Q: What does DFT-HSE06 give for Ti2GeO6 (#15)?
A: The calculated widest gap near the Fermi level is 5.561 eV and the calculated gap between filled and empty levels is 5.561 eV.